With r2SCAN+rVV10, we obtain for a film of tetragonal Si3Ge (110) [diamond structure (100)] on cubic Ge (110), fit 3 a work of separation W_sep of 1.92 J/m², a shortest interatomic distance across the interface of 2.34 Å and an interface dipole of -0.0734 eV.
Calculations on P42/nmc ZrO2(100) on F-43m ScAuSn(110) with r2SCAN+rVV10 with HSE06 band edges yield a valence-band offset (film minus the substrate) of -4.91 eV and a conduction-band offset (film minus the substrate) of 0.623 eV.